Computed values

r2SCAN predicts that CaPdAuGa₂ [I4̄m2] has a ⟨q_Bader⟩(Ca) of 1.47 e, a ⟨q_Bader⟩(Pd) of -0.73 e, a ⟨q_Bader⟩(Au) of -1.00 e and a ⟨q_Bader⟩(Ga) of 0.13 e.
r2SCAN gives MgPtAl₂ [Cmcm] a ⟨q_Bader⟩(Mg) of 1.61 e, a ⟨q_Bader⟩(Pt) of -4.19 e and a ⟨q_Bader⟩(Al) of 1.29 e.
r2SCAN gives Y3IrSn2 [Pnma] a ⟨q_Bader⟩(Y) of 1.62 e, a ⟨q_Bader⟩(Ir) of -2.02 e and a ⟨q_Bader⟩(Sn) of -1.42 e.
r2SCAN+U gives LaNiF7 [P21/c] a ⟨q_Bader⟩(La) of 2.44 e, a ⟨q_Bader⟩(Ni) of 1.93 e and a ⟨q_Bader⟩(F) of -0.62 e.
r2SCAN predicts that Pd₃Cu₄Ag [I4/mmm] has a ⟨q_Bader⟩(Pd) of -0.29 e, a ⟨q_Bader⟩(Cu) of 0.22 e and a ⟨q_Bader⟩(Ag) of -0.02 e.
r2SCAN+U predicts that CsBa₂Cr₂F₁₁ [I4/mmm] has a ⟨q_Bader⟩(Cs) of 0.95 e, a ⟨q_Bader⟩(Ba) of 1.75 e, a ⟨q_Bader⟩(Cr) of 2.04 e and a ⟨q_Bader⟩(F) of -0.77 e.
r2SCAN gives Sc5ZrAg4 [P4/mmm] a ⟨q_Bader⟩(Sc) of 1.43 e, a ⟨q_Bader⟩(Zr) of -0.95 e and a ⟨q_Bader⟩(Ag) of -1.55 e.
r2SCAN+rVV10 gives KTlB₂Cl₈ [R3̄] a ⟨q_Bader⟩(K) of 0.89 e, a ⟨q_Bader⟩(Tl) of 0.81 e, a ⟨q_Bader⟩(B) of 2.05 e and a ⟨q_Bader⟩(Cl) of -0.72 e.
r2SCAN predicts that NiCu₃ [P6₃/mmc] has a ⟨q_Bader⟩(Ni) of -0.06 e and a ⟨q_Bader⟩(Cu) of 0.02 e.
r2SCAN predicts that Ag₃Au₇Zn₂ [P2/m] has a ⟨q_Bader⟩(Ag) of 0.19 e, a ⟨q_Bader⟩(Au) of -0.24 e and a ⟨q_Bader⟩(Zn) of 0.53 e.
r2SCAN+rVV10 gives Tl2Sr3Cl8 [C2/m] a ⟨q_Bader⟩(Tl) of 0.78 e, a ⟨q_Bader⟩(Sr) of 1.62 e and a ⟨q_Bader⟩(Cl) of -0.80 e.
r2SCAN+rVV10 gives YZrSb [I4/mmm] a ⟨q_Bader⟩(Y) of 1.49 e, a ⟨q_Bader⟩(Zr) of 0.56 e and a ⟨q_Bader⟩(Sb) of -2.04 e.
r2SCAN+rVV10 predicts that Y5AuTe4 [I4/m] has a ⟨q_Bader⟩(Y) of 1.71 e, a ⟨q_Bader⟩(Au) of -2.54 e and a ⟨q_Bader⟩(Te) of -1.50 e.
r2SCAN gives RhPtP [Pcca] a ⟨q_Bader⟩(Rh) of -0.01 e, a ⟨q_Bader⟩(Pt) of -0.18 e and a ⟨q_Bader⟩(P) of 0.20 e.
r2SCAN+U+rVV10 predicts that PbFeBr₅ [C2/c] has a ⟨q_Bader⟩(Pb) of 1.23 e, a ⟨q_Bader⟩(Fe) of 1.43 e and a ⟨q_Bader⟩(Br) of -0.53 e.
r2SCAN predicts that Cu₂Ni₃Se₈ [C2/m] has a ⟨q_Bader⟩(Cu) of 0.50 e, a ⟨q_Bader⟩(Ni) of 0.49 e and a ⟨q_Bader⟩(Se) of -0.31 e.
r2SCAN+U gives AgMn₃(BO₃)₄ [R32] a ⟨q_Bader⟩(Ag) of 0.83 e, a ⟨q_Bader⟩(Mn) of 2.02 e, a ⟨q_Bader⟩(B) of 2.42 e and a ⟨q_Bader⟩(O) of -1.38 e.
r2SCAN predicts that Zr₂TiAgO [P4/mmm] has a ⟨q_Bader⟩(Zr) of 1.23 e, a ⟨q_Bader⟩(Ti) of 0.89 e, a ⟨q_Bader⟩(Ag) of -1.75 e and a ⟨q_Bader⟩(O) of -1.59 e.
r2SCAN gives AuAs3 [Pmm2] a ⟨q_Bader⟩(Au) of -0.18 e and a ⟨q_Bader⟩(As) of 0.06 e.
r2SCAN predicts that Mg2CoIrAs2 [Ibam] has a ⟨q_Bader⟩(Mg) of 1.62 e, a ⟨q_Bader⟩(Co) of -0.10 e, a ⟨q_Bader⟩(Ir) of -1.09 e and a ⟨q_Bader⟩(As) of -1.02 e.
r2SCAN gives Sr3Mg2In4 [C2/m] a ⟨q_Bader⟩(Sr) of 1.33 e, a ⟨q_Bader⟩(Mg) of 1.19 e and a ⟨q_Bader⟩(In) of -1.59 e.
r2SCAN gives La₂Pt₃Ga₂ [Cmcm] a ⟨q_Bader⟩(La) of 1.61 e, a ⟨q_Bader⟩(Pt) of -1.32 e and a ⟨q_Bader⟩(Ga) of 0.36 e.
r2SCAN predicts that La₃PdO [Pnma] has a ⟨q_Bader⟩(La) of 1.15 e, a ⟨q_Bader⟩(Pd) of -2.00 e and a ⟨q_Bader⟩(O) of -1.45 e.
r2SCAN+rVV10 gives CsCeCoS₃ [Cmcm] a ⟨q_Bader⟩(Cs) of 0.82 e, a ⟨q_Bader⟩(Ce) of 1.89 e, a ⟨q_Bader⟩(Co) of 0.76 e and a ⟨q_Bader⟩(S) of -1.16 e.
r2SCAN gives MnV₄S₈ [P6₃/mmc] a ⟨q_Bader⟩(Mn) of 1.30 e, a ⟨q_Bader⟩(V) of 1.47 e and a ⟨q_Bader⟩(S) of -0.90 e.
r2SCAN predicts that CaLaPdSn₂ [C2/m] has a ⟨q_Bader⟩(Ca) of 1.38 e, a ⟨q_Bader⟩(La) of 1.46 e, a ⟨q_Bader⟩(Pd) of -1.07 e and a ⟨q_Bader⟩(Sn) of -0.88 e.
r2SCAN predicts that AgGa [Pnma] has a ⟨q_Bader⟩(Ag) of -0.21 e and a ⟨q_Bader⟩(Ga) of 0.21 e.
r2SCAN gives LuRu2Si2 [I4/mmm] a ⟨q_Bader⟩(Lu) of 1.78 e, a ⟨q_Bader⟩(Ru) of -1.20 e and a ⟨q_Bader⟩(Si) of 0.31 e.
r2SCAN predicts that Sr2NiPd2 [Immm] has a ⟨q_Bader⟩(Sr) of 1.29 e, a ⟨q_Bader⟩(Ni) of -0.48 e and a ⟨q_Bader⟩(Pd) of -1.05 e.
r2SCAN+U predicts that Sr10Cu5W4MoO30 [I4/m] has a ⟨q_Bader⟩(Sr) of 1.65 e, a ⟨q_Bader⟩(Cu) of 1.28 e, a ⟨q_Bader⟩(W) of 3.16 e, a ⟨q_Bader⟩(Mo) of 2.88 e and a ⟨q_Bader⟩(O) of -1.28 e.
r2SCAN gives Y₆Au₂S [P2₁/c] a ⟨q_Bader⟩(Y) of 1.24 e, a ⟨q_Bader⟩(Au) of -2.84 e and a ⟨q_Bader⟩(S) of -1.76 e.
r2SCAN predicts that Rb₂AgGaF₆ [Fm3̄m] has a ⟨q_Bader⟩(Rb) of 0.91 e, a ⟨q_Bader⟩(Ag) of 0.80 e, a ⟨q_Bader⟩(Ga) of 2.18 e and a ⟨q_Bader⟩(F) of -0.80 e.